A pair made of a P substitutional on N and a P substitutional on N in wurtzite GaN (No. 186) (charge +1, spin 1/2, about Cs symmetry, nucleus: Ga with 3 N at 1.92 to 1.93 Å and 1 P at 2.23 Å, 2.23 Å from the atom with the most spin, mean of 2 alike) was studied in r²SCAN on HSE06 geometries (remark: this charge is never the stable one; the isotropic part lacks core polarization; in a test radical the isotropic part was over 25% off the all-electron value), where its isotropic ⁶⁹Ga hyperfine coupling a equals -29.6 MHz and its axial ⁶⁹Ga hyperfine coupling b (A∥ = a + 2b) equals -1.59 MHz.